DFT results

α-silicon nitride [P31c], bromine dopant on a nitrogen site (Br_N), Wyckoff 6c, CN = 3 (Si), d_avg = 1.73 Å by r2SCAN → distance between Br and its nearest neighbor Si in the -2 charge state 2.44 Å, off-center displacement of Br (charge state -2) 2.51 Å, distance between Br and its nearest neighbor Si in the -3 charge state 2.53 Å, off-center displacement of Br (charge state -3) 2.35 Å